Simulation summary

According to DFT-PBEsol, ULi₂Se₃ in C2/m (remark: without LO-TO splitting) has a highest phonon wavenumber at q = 0 (without LO–TO splitting) of 263 cm^-1.